Computed values

A-gadolinia, +2% biaxial strain in the (0001) plane; GGA-PBEsol; a: 3.780 Å; length of lattice vector c: 5.697 Å; density ρ: 8.541 g/cm3; average nearest-neighbor distance: 2.328 Å; minimum first-shell distance around O: 2.260 Å; maximum first-shell bond length around oxygen: 2.597 Å [observed: unstrained Gd2O3 (phase not stated): density = 7.41 g/cm³ (theoretical (fully dense))]
cubic InBSF4 [F-43m]; PET-MAD-S 1.6 (machine-learned potential); average volume per atom: 12.6 Å³/atom